{"compound": "Al1 Pd2", "system": "film, in (001) orientation,, thickness ~15 Å, Au replacing the outermost Pd atoms", "method": "LDA", "remark": "doubtful", "density of states within about 0.2 eV of the Fermi energy [states/eV per atom]": 0.355}
{"compound": "CaNiSi2", "space_group": "P63/mmc", "system": "(11-20) surface, 9.6 Å film", "method": "GGA-PBEsol", "density of states within about 0.2 eV of the Fermi energy [states/eV per atom]": 0.416}
{"compound": "Y2RhAl4Ge2", "space_group": "I4/mmm", "method": "r²SCAN", "density of states within about 0.2 eV of the Fermi energy [states/eV per atom]": 0.242}
{"compound": "HfTiMnRh", "system": "(110) film, about 9 Å thick, with Re for the outermost Mn", "method": "HSE", "density of states within about 0.2 eV of the Fermi energy [states/eV per atom]": 0.410}
{"compound": "Fe1 Ga4 Rh5", "space_group": "P4/mmm", "system": "(110) slab, 6.3 Å thick film", "method": "HSEsol", "density of states within about 0.2 eV of the Fermi energy [states/eV per atom]": 0.329, "electron spin polarization in an energy window around E_F [%]": -32.27, "largest on-site spin moment [μB]": 3.717}
{"compound": "In3 Mg1 Sn2", "system": "film, in (010) orientation,, thickness ≈ 14 Å, indices referred to the ordered cell, Sb substituted for the outermost Sn", "method": "TM", "remark": "doubtful", "density of states within about 0.2 eV of the Fermi energy [states/eV per atom]": 0.386}
{"compound": "Zr2Pd2Au", "space_group": "Cmcm", "method": "HSE", "density of states within about 0.2 eV of the Fermi energy [states/eV per atom]": 0.504}
{"compound": "Hf1 Sc1 Te4", "space_group": "P2/m", "system": "atomically thin sheet, number of layers: 3", "method": "r²SCAN", "density of states within about 0.2 eV of the Fermi energy [states/eV per atom]": 0.346}
{"compound": "Ge2 Ni3", "space_group": "R-3m", "system": "(0001) slab, 6.1 Å thick film", "method": "HSE", "density of states within about 0.2 eV of the Fermi energy [states/eV per atom]": 0.513}
{"compound": "Pd1 Ta1", "space_group": "P4/mmm", "system": "(110) slab, 3.9 Å thick film", "method": "AM05", "density of states within about 0.2 eV of the Fermi energy [states/eV per atom]": 1.021}
{"compound": "Ba1 Ga2 Si2", "space_group": "Cmcm", "system": "(110) slab, 11.9 Å thick film", "method": "r²SCAN", "remark": "doubtful", "density of states within about 0.2 eV of the Fermi energy [states/eV per atom]": 0.278}
{"compound": "Sn2 Sr3 Zn2", "space_group": "Immm", "system": "(010) slab, 12.0 Å thick film", "method": "GGA-PBEsol", "remark": "doubtful", "density of states within about 0.2 eV of the Fermi energy [states/eV per atom]": 0.724}